DFT results

Formula & System & Functional & Remark & Result \\
\hline
O vacancy with added F near the interface of Al-doped HfO$_{2}$/SiO$_{2}$ on Si(001) & 0.5 Å into the amorphous SiO2 from interface 2, the first interface of SiO2 with HfO2 & HSE06 & one site in one model; the passivant doesn't stay bonded at the defect & net spin moment, q = -1 0.00 Bohr magnetons; length of the shortest bond formed by the F atom, with Al, charge state -1 1.881 Å; IAO charge of the F atom, charge state -1 -0.53 e \\
reaction of Si(NH$_{2}$)$_{2}$(OH)-NHSiH$_{3}$ (Si3N4 cluster model) with NH$_{2}$OH reacting through its O, cleaving the Si-N bond in aqueous solution & 3 additional explicit water molecules, 1 M etchant, associative mechanism & r²SCAN-D4/SMD//B3LYP-D4 & this method missed its lab check; in ωB97M-V/SMD it lies below a neighboring minimum, so is no barrier from that side & ΔG(TS3, H transfer) vs. separated reactants at 25 °C 29.9 kJ mol⁻¹ \\